Crystal & Symmetry & Case & Theory & Remark & Lattice thermal conductivity at 200 K [W/(m K)] & Lattice thermal conductivity at 400 K [W/(m K)] & Lattice thermal conductivity at 600 K [W/(m K)] \\
\hline
4H-SiC & P6$_{3}$mc, No. 186 & vanadium substituting for C, 4H crystal with 1E20 cm-3 defects of charge +3, V shifted off the k-type C site as in a vacancy-interstitial complex, carrier-phonon scattering omitted, orientation-averaged & HSE06 (partly with r2SCAN force constants) + T-matrix and Boltzmann transport & the same calculation in r2SCAN missed its lab check on dopants that give free carriers; the defect's scattering is probably a little low; from a small supercell, whose images affect the defect strongly & 253 & 114 & 80.1 \\